| compound | symmetry | functional | remark | formation energy per atom [eV per atom] | expt. |
|---|---|---|---|---|---|
| NbRu2Al | Fm-3m | SevenNet-l3i5 (machine-learned potential) | - | -0.65 | - |
| AlGaH6 | Imma | PET-OMAD-S (machine-learned potential) | - | 0.11 | - |
| SrCdGeTe₄ | P4̄2m | DFT (PBE) | - | -0.61 | - |
| MnSO4 | Cmcm | revTPSS | doubtful: it includes the strain energy of another functional's geometry | -1.42 | formation enthalpy -1064 kJ/mol (298 K) |
| lutetium orthoaluminate (LuAlO₃) | R3c | r2SCAN meta-GGA | - | -3.56 | - |
| In₃GaS₄ | Pm | PET-OMat-S+D3(BJ) (machine-learned potential) | - | -0.62 | - |
| In₃NP₂ | P3m1 | DFT-LDA | doubtful: it includes the strain energy of another functional's geometry | -0.05 | - |
| In₂SeS | R3m | PBE+D3(BJ) | - | -0.53 | - |